Q: What does r2SCAN+rVV10 give for the reaction H2O(g) + C2H5* → OH* + C2H6(g) (exchange with a surface group; the molecule's H atom bonds to the surface group's C atom, and the rest of the molecule stays on the surface) at a surface Al atom on otherwise H-covered AlN(0001) (H on three top atoms in four, a neighbouring Al bears H, 1.00 nm² cell) (remark: the surface rearranged as it relaxed; charges from the smooth valence density)?
A: The Bader charge Q_B (reacting Al, TS) is 2.38 e, the Bader charge Q_B (reacting C, TS) is -0.66 e, the Bader charge Q_B (reacting O, TS) is -1.38 e and the Bader charge Q_B (reacting H, TS) is 0.39 e.

Task: estimate the PBEsol ΔSCF on r2SCAN+rVV10 geometries result for a surface Cu atom (bonded to 9 Cu, and to N of the adsorbate; 0.3 Å above the adsorbate-free surface's top heavy atom; one of 2 alike) beside intact adsorbed Zr(NEtMe)4 on clean Cu(111) surface (coverage 0.67 per nm²) (remark: its lab check passed, but had no case like this).
Answer: binding energy of the Cu 2p3/2 photoemission line (zero at the Fermi level, calibrated using one measured line) 932.56 eV and binding energy offset of the copper 2p3/2 photoemission peak from the substrate's own peak -0.25 eV

Task: estimate the DFT-PBEsol result for the band of the symmetric In-C stretch of CH3 bonded to In (one mode per cell) at the reacting site after the step InMe3 → InMe2* + Me* on clean Ru(0001) surface (1.0 nm² cell) (remark: not checked against measurements; the product may have lower forms).
Answer: per-cell infrared absorption intensity for light polarized normal to the surface 3.4 km/mol

Q: What does r2SCAN on HSE06 geometries give for In on Ga's site next to a vacancy of Ga in β-Ga2O3 [C2/m] (charge -2, spin 1/2, on the Ga site with 4 O at a mean 1.84 Å and the Ga site with 6 O at a mean 2.00 Å, about Cs symmetry, nucleus: Ga with 6 O at 1.93 to 2.06 Å, part of the defect, 3.59 Å from the atom with the most spin)?
A: The e²qQ/h for ⁶⁹Ga is 9.69 MHz and the net unpaired spin inside the atomic Voronoi polyhedron is 0.000 electrons.